Calculated properties

In experiments on BaSnS2 (P21/c), the band gap is 2.4 eV (monoclinic). According to HSE06, BaSnS2 in P2_1/c has a theoretical minimum direct band gap of 2.44 eV.